Calculated properties

When FeMn4Ta5 in P4/mmm is calculated with LDA, the net moment is 0.05 μB per atom.